ScPd₄Ga₃ in R-3m was studied in r²SCAN, where its scandium electric field gradient (V_zz) equals -0.44 ×10²¹ V/m², its scandium electric field gradient (EFG) asymmetry parameter equals 0.00, its unsigned quadrupole coupling constant (QCC) of Sc equals 2.35 MHz and its highest NQR transition frequency for Sc equals 0.503 MHz.
Within r²SCAN, LiNd₄Ge₄ in Pnma is found to have a smallest germanium–germanium separation d_min of 2.53 Å, a closest Li–Ge contact distance of 2.79 Å and a closest Nd–Ge contact distance of 2.97 Å.
C₂H₈NO₂P in P2₁/c was studied in r2SCAN+rVV10, where its calculated E_g^dir equals 5.97 eV.
Within r²SCAN, Sr₂Cu₄ZnGa₃ in P-4m2 is found to have a ρλ figure of merit along the worst transport axis of 18.8 ×10⁻¹⁶ Ω m².
In5S5Cl in P21/m was studied in r²SCAN, where its shear modulus equals 19.3 GPa, its modulus of elasticity equals 49.5 GPa, its Poisson ratio (ν) equals 0.28, its volumetric mass density equals 4.76 g/cm^3, its K equals 36.1 GPa and its universal anisotropy index A^U equals 0.76.
V₅S₆ in P-31c was studied in r²SCAN, where its elastic constant C11 equals 150 GPa, its elastic constant C12 equals 42.2 GPa, its elastic constant C13 equals 62.3 GPa, its elastic constant C33 equals 200 GPa, its elastic constant C44 equals 93.0 GPa and its elastic constant C15 equals 4.7 GPa.
Co₂FeSnO₆ in R3 was studied in r2SCAN+U, where its elastic constant C15 equals 2.9 GPa.
Within r2SCAN+rVV10, C14H18N4 in Pc is found to have a distance to the convex hull of 186 meV atom⁻¹, an atomization energy per atom of 4.73 eV per atom and a volumetric mass density of 1.32 g/cm^3.
Hf₃InCN in P-3m1 was studied in r²SCAN, where its formation enthalpy equals -1.14 eV per atom.
Within r²SCAN, RhIr6Pt in P4/mmm is found to have a volume per atom of 14.3 A^3/atom.
Within r2SCAN+rVV10, BaBi₂Te₄ in Cmcm is found to have a distance to the convex hull of 50 meV atom⁻¹, an atomization energy per atom of 3.22 eV per atom, a volumetric mass density of 6.82 g/cm^3 and an energy of formation including the spin-orbit interaction of -0.678 eV per atom.
WCrRh₆ in P-6m2 was studied in r²SCAN, where its electron occupation of the 5d subshell per tungsten atom equals 4.7, its centre of gravity of the occupied W 5d states with respect to the Fermi energy equals -3.56 eV, its electron occupation of the 3d subshell per chromium atom equals 4.9, its centre of gravity of the occupied Cr 3d states with respect to the Fermi energy equals -2.32 eV, its electron occupation of the 4d subshell per rhodium atom equals 8.2 and its centre of gravity of the occupied Rh 4d states with respect to the Fermi energy equals -3.28 eV.